Task: estimate the HSE06 on r2SCAN geometries result for an O atom (bonded to 1 In, 1 Ga and 1 Zn at 1.84 to 2.20 Å) in a-InGaZnO4 at a low density of 5.24 g/cm³ (defect-free, quenched sample 4) (remark: such values missed their lab check; a learned potential made the glass).
Answer: quadrupole coupling C_Q of ¹⁷O 3.96 MHz